First-principles data

According to DFT-HSE06, BaSrCdBr6 (Imm2, #44) has a calculated minimum vertical band gap of 3.320 eV and a reciprocal of the direction-averaged inverse hole effective mass of 1.531 m_0.